Computed values

a calculation of effective masses (r2SCAN on HSE06's structure, without spin-orbit coupling) run on zircon-type ScPO4 (I41/amd) finished: splitting between the top two valence bands at the VBM = 0.56 eV
r2SCAN, harmonic run on Hf2ZnN (Cmcm), element: Zn finished: min ω_opt(Γ) (r2SCAN, < 0 if imaginary) = 80 cm-1, highest zone-centre mode frequency from r²SCAN, neglecting LO–TO splitting = 562 cm-1, lowest r2SCAN vibrational frequency among modes that double the unit cell (negative for an imaginary mode) = 11 cm-1, most negative vibrational frequency with the r2SCAN meta-GGA (0 if all frequencies are real) = 0 cm-1, maximum phonon wavenumber at the r2SCAN level = 619 cm-1, r²SCAN mean phonon frequency = 231 cm-1